DFT results

When a surface Mo atom (bonded to H and 10 Mo, and to Si of the adsorbate; level with the adsorbate-free surface's top heavy atom; one of 2 alike) beside reacted SiH2 (split into SiH (on Mo) and H (on Mo)) on adsorbate-free Mo (110) facet (surface coverage 0.89 nm⁻²) is calculated with r2SCAN on r2SCAN+rVV10 geometries (remark: other products may be lower), the ground-state partial charge on Mo from Bader analysis is 0.13 e, the Bader charge on core-ionised Mo, counting the hole's positive charge is -0.35 e and the peak-to-peak variation of the initial-state molybdenum 3d5/2 shift among like atoms is 0.25 eV.